RPBE//rev-vdW-DF2 predicts that the decomposition of surface-bound CH2CHCHCH to surface-bound CH2CHCHC and hydrogen adatom on Ru(10-11) (remark: not checked against measurements) has a ΔE of reaction with adsorbates at infinite separation of -0.61 eV.
RPBE//rev-vdW-DF2 gives Mo(CH2CHCH2)* → Mo* + CH2CHCH2* on the Mo(321) surface (remark: this method puts whole depositions too far uphill) a ΔE of reaction with adsorbates at infinite separation of -0.09 eV.